Calculated properties

1. Bi₆ThCe₂Sr₃ (C2/m, no. 12): r2SCAN+rVV10 magnitude of the spin contribution to the cerium magnetic moment in the presence of SOC 0.80 Bohr magnetons
2. NpZnBa₂O₆ (Fm-3m, no. 225): r2SCAN+U magnitude of the spin contribution to the neptunium magnetic moment in the presence of SOC 0.98 Bohr magnetons